With GGA-PBEsol, we obtain for CdAgNaSiO4 (space group I-4) a me* of 0.37 m_e.

Calculations on Cu3Au-type SnNi3 (-0.8% uniaxial strain along [001]) with WC yield a mean density of states in a window of roughly ±0.2 eV centred on EF of 0.690 states/eV per atom and a mean magnitude of the group velocity on the Fermi surface of 1.475 10⁵ m/s.

With HSE03, we obtain for Te (space group P3121) (+4.5% shear strain between [0001] and [1-100]) a calculated direct band gap of 0.664 eV, an E(ε) − E(0) of 6.026 meV per atom and a shear stress σs of 1.216 GPa. In the lab, unstrained Te (hexagonal, P3121) shows a band gap of 0.34 eV.

Calculations on AgPtW (space group P4/nmm) with BLYP yield a cell volume per atom of 17 Å³ per atom.

With rSCAN, we obtain for InTe (space group Fm-3m) (+2.4% biaxial strain in the (111) plane, other dimensions held) a mean density of states in a window of roughly ±0.2 eV centred on EF of 0.518 states/eV per atom, a mean magnitude of the group velocity on the Fermi surface of 8.837 10⁵ m/s, an E(ε) − E(0) of 10.25 meV per atom and a mean in-plane normal stress in the tension-positive convention of 2.140 GPa.

With r²SCAN+rVV10, we obtain for Pd2SiGeS6 (space group Cm) an E_form of -0.6 eV/atom.

With GGA-PBEsol, we obtain for InMoHfN (space group P-3m1) a min. optical phonon freq. at Γ (imag. as negative) of 58.79 cm-1.

With HSEsol, we obtain for BiIn2Ni4Ti4Sb (space group I-4) (-1.5% biaxial strain in the (001) plane) a cell volume per atom of 16 Å³ per atom.